compound  symmetry  case  functional  remark  surface energy γ [J/m^2]
CoFe3N4  P-43m  (221) surface  r2SCAN meta-GGA  -  1.52
Th4AuBi2As  P4/mmm  (201) surface  r2SCAN+rVV10  -  1.02
ZrNbMn4  R3m  (10-14) surface  r2SCAN+rVV10  -  2.43
(001) Ti₃Mn₂ surface  I4/mmm, #139  -  r2SCAN+rVV10  -  1.70
(101) NiPo surface  P4/nmm, #129  spin polarization neglected  r2SCAN+rVV10  -  0.43
(212) Pb₉TiO₁₁ surface  P4, #75  -  r2SCAN+rVV10  -  0.46
(100) Ag₂TiO₃ surface  Cmc2₁, #36  -  r2SCAN meta-GGA  -  0.27
(001) BaB₂C₂ surface  I4/mcm, #140  -  r2SCAN meta-GGA  may be polar  1.52
(112) TaNiB surface  Pnma, #62  spin polarization neglected  r2SCAN meta-GGA  -  3.28
K2Na2CdSbAs  R3m  (0001) surface  r2SCAN meta-GGA  -  0.20
(202̄1) Mn₃SiB surface  P6̄m2, #187  -  r2SCAN meta-GGA  -  1.77
(101̄1) TaNb₃Be₄B₄ surface  P6̄m2, #187  -  r2SCAN meta-GGA  -  3.71
Ni3MnFe2O8  Imma  (011) surface  r2SCAN+U  -  1.73
(015) Mn₃AgAsTe₂ surface  Imm2, #44  -  r2SCAN+rVV10  -  0.47
(111) Ti₂CrCoAs₂ surface  P2₁/m, #11  -  r2SCAN+rVV10  -  2.00
Cs8CrAs14O4  C2  (11-2) surface, no spin  r2SCAN+rVV10  -  0.23